Simulation summary

Task: estimate the WC result for the (11-20) ordered In0.5Ga0.5N surface (P3m1) (film 10.1 angstroms in thickness).
Answer: conduction band minimum below the vacuum level 4.52 eV

Q: What does DFT-HSE06 give for the (0001) 4H-Ge surface (hydrogen-terminated film, 19.7 Å thick)?
A: The conduction band minimum below the vacuum level is 3.76 eV.

Q: What does DFT-PBEsol give for the (110) c-BP surface (film 19.2 angstroms in thickness)?
A: The conduction band minimum below the vacuum level is 5.20 eV.

Task: estimate the HSEsol result for the (11-20) Al2CO surface (P-6m2) (film 8.6 angstroms in thickness).
Answer: conduction band minimum below the vacuum level 2.52 eV

Task: estimate the DFT-PBEsol result for the (0001) InGaO3 surface (R-3) (film 14.3 angstroms in thickness).
Answer: conduction band minimum below the vacuum level 4.69 eV

Q: What does PBE+D4 give for the (11-20) ordered Li2S0.5Se0.5 surface (R-3m) (film 4.2 angstroms in thickness)?
A: The conduction band minimum below the vacuum level is 2.00 eV.

Task: estimate the PBE+D3(BJ) result for a two-dimensional (2D) nanosheet of BiSb3S3Te3 (Cm) (layer number N = 1) (remark: doubtful).
Answer: conduction band minimum below the vacuum level 4.60 eV

Q: What does PBE0@PBE give for the (0001) surface of beta-Si3N4 (P63/m) (5.8 Å film)?
A: The conduction band minimum below the vacuum level is 3.05 eV.
In the lab, Si3N4 (amorphous) shows an electron affinity of 2.1 eV.

Task: estimate the DFT (LDA) result for the (110) surface of rutile TiO2 (P42/mnm) (6.5 Å film).
Answer: conduction band minimum below the vacuum level 5.51 eV
As measured, TiO2 (rutile, P42/mnm) has an electron affinity of 4 eV (single crystal, vacuum-reduced n-type, derived using Au work function 4.9 eV, Au Schottky barrier height).

Task: estimate the DFT-PBE result for the (100) Sr2ZrSnO6 surface (P4/mbm) (film 8.7 angstroms in thickness).
Answer: conduction band minimum below the vacuum level 3.70 eV

Q: What does PBE+D3(BJ) give for the (010) surface of MgGeP2 (Pna21) (12.2 Å film)?
A: The conduction band minimum below the vacuum level is 3.84 eV.

Q: What does DFT-PBEsol give for the (001) surface of monoclinic HfO2 (P21/c) (5.2 Å film)?
A: The conduction band minimum below the vacuum level is 2.89 eV.
When HfO2 (phase not stated) is measured, the electron affinity is 2.7 eV.

Task: estimate the PBE+D4 result for the (110) cubic GaP surface (film 5.8 angstroms in thickness).
Answer: conduction band minimum below the vacuum level 4.91 eV
In experiments on it, the electron affinity is 3.45 eV (single crystal, (110) face, cleaved surface, approximate preliminary value, photoemission).

Task: estimate the r2SCAN+rVV10 result for a two-dimensional (2D) nanosheet of delta-GaSe (P63mc) (2-layer slab).
Answer: conduction band minimum below the vacuum level 3.68 eV
Measurements on GaSe (phase not stated) find an electron affinity of 3.35 eV.

Q: What does DFT-PBEsol give for a two-dimensional (2D) nanosheet of ordered Al0.25Ga0.75Te0.5Se0.5 (remark: doubtful)?
A: The conduction band minimum below the vacuum level is 3.74 eV.

Q: What does optB86b-vdW give for the (100) GeSc2SeTe3 surface (Imm2) (film 14.5 angstroms in thickness)?
A: The conduction band minimum below the vacuum level is 4.39 eV.

Task: estimate the r2SCAN+rVV10 result for the (110) Y2Sc2InN5 surface (I4/mmm) (film 4.7 angstroms in thickness).
Answer: conduction band minimum below the vacuum level 2.83 eV

Task: estimate the DFT-PBE result for a thin (11-20)-oriented layer of CdSiAs2 (roughly 8 angstroms thick, using the ordered phase's crystallographic axes, outermost arsenic atoms replaced by bismuth).
Answer: conduction band minimum below the vacuum level 4.15 eV

Q: What does PBEsol+D3(BJ) give for the (11-20) ordered In0.5Ga0.5As0.5Sb0.5 surface (R3m) (film 8.8 angstroms in thickness)?
A: The conduction band minimum below the vacuum level is 4.04 eV.

Task: estimate the DFT-PBEsol result for the (110) Pb3S2Se surface (I4/mmm) (film 6.1 angstroms in thickness).
Answer: conduction band minimum below the vacuum level 3.14 eV

Q: What does PBE+D3(BJ) give for a sheet of Al2TeSe (R3m) (2 layers) (remark: doubtful)?
A: The conduction band minimum below the vacuum level is 4.02 eV.

Task: estimate the PW91 result for the (10-10) surface of wurtzite CdTe (P63mc) (12.1 Å film).
Answer: conduction band minimum below the vacuum level 4.13 eV
Experimentally, CdTe (zinc blende, F-43m) has an electron affinity of 4.3 eV.

Q: What does DFT-PBEsol give for the (10-10) surface of hexagonal diamond Sn (P63/mmc) (11.9 Å film, hydrogen-capped)?
A: The conduction band minimum below the vacuum level is 4.16 eV.

Task: estimate the DFT-PBE result for the (110) cubic K2SiF6 surface (film 5.7 angstroms in thickness).
Answer: conduction band minimum below the vacuum level 1.48 eV

Q: What does DFT-PBE give for the (100) SnSi2Ge3 surface (I-4m2) (hydrogen-terminated film, 6.1 Å thick)?
A: The conduction band minimum below the vacuum level is 3.42 eV.

Task: estimate the DFT (LDA) result for a two-dimensional (2D) nanosheet of PbAs2Se2Te2 (R-3m) (2-layer slab).
Answer: conduction band minimum below the vacuum level 4.85 eV

Task: estimate the DFT-PBE result for the (110) GeSe2 surface (I-42d) (film 15.0 angstroms in thickness).
Answer: conduction band minimum below the vacuum level 4.72 eV

Task: estimate the DFT (LDA) result for a two-dimensional (2D) nanosheet of BiSbTe3 (R3m) (2-layer slab).
Answer: conduction band minimum below the vacuum level 4.61 eV

Q: What does HSE06@PBE give for the (010) surface of Pb3SSeTe (Imm2) (6.3 Å film)?
A: The conduction band minimum below the vacuum level is 3.04 eV.

Task: estimate the DFT-HSE06 result for the (110) YScN2 surface (P4/mmm) (film 9.4 angstroms in thickness).
Answer: conduction band minimum below the vacuum level 2.61 eV

Task: estimate the PBEsol+D3 result for the (110) Sn2F3I surface (Cmcm) (film 8.1 angstroms in thickness).
Answer: conduction band minimum below the vacuum level 2.70 eV

Task: estimate the DFT-HSE06 result for the (11-20) ordered LiZnP0.5As0.5 surface (R3m) (film 8.3 angstroms in thickness).
Answer: conduction band minimum below the vacuum level 2.56 eV